Computed values

Task: estimate the r2SCAN+rVV10//rev-vdW-DF2 result for surface decomposition of SiH3CH3* to SiH2CH3* + H* on the Si termination of Mo5Si3(110) (remark: not checked against measurements).
Answer: reaction energy for separately adsorbed reactants and products -0.70 eV

Q: What does rev-vdW-DF2 on r2SCAN+rVV10 geometries give for one N2 molecule in non-crystalline GeSe2 (deepest energy well in a single cell, centered 3.61 Å from the closest atom of the undisturbed matrix, with a closest contact of 3.53 Å between N and Se) (remark: not checked against measurements; a learned potential made the glass)?
A: The incorporation energy relative to the isolated gas species (negative if bound) is -0.23 eV.

Task: estimate the PBEsol on HSE06 geometries result for a S substitutional paired with a Mg substitutional in diamond (carbon) (charge -1, spin 1/2, about Cs symmetry, nucleus: C with 4 C at 1.47 to 1.57 Å, 2.89 Å from the atom with the most spin, mean of 2 alike) (remark: this charge is never the stable one; probably depends on the cell's size).
Answer: ¹³C isotropic hyperfine parameter a_iso 31.9 MHz, dipolar ¹³C hyperfine coupling constant T (A∥ = a_iso + 2T) 0.34 MHz and N↑ − N↓ in the atom's Voronoi cell 0.006 electrons

Q: What does rev-vdW-DF2 give for the band of the rock of CH3 bonded to In (the higher in wavenumber of 2 such; 2 modes per cell) at the reacting site after the step O-H* + InMe3 → O-InMe2* + CH4 on hydroxylated m-HfO2(-111) with 2.3 terminal and 2.3 bridging OH groups per nm² (cell area 1.3 nm²) (remark: such values missed their lab check in r2SCAN+rVV10; the product may have lower forms)?
A: The intensity-weighted average harmonic wavenumber is 709 cm^-1.